Computed values

Compound & Space group & Method & Result \\
\hline
ordered Ba$_{0.5}$Sr$_{0.5}$TeO$_{4}$ & P$\bar{3}$m1, no. 164 & PBEsol & elastic tensor component C$_{33}$ 67.71 GPa; elastic tensor component C$_{44}$ 9.48 GPa; ν$_{VRH}$ 0.395; speed of sound (longitudinal, polycrystalline) 3.786 km/s; S-wave velocity of the polycrystalline material 1.576 km/s; Debye characteristic temperature from elastic data 194.4 K \\
AgHF$_{2}$ & P6$_{3}$/mmc, no. 194 & PBEsol & elastic tensor component C$_{33}$ 66.90 GPa; elastic tensor component C$_{44}$ 3.58 GPa; ν$_{VRH}$ 0.461; speed of sound (longitudinal, polycrystalline) 3.388 km/s \\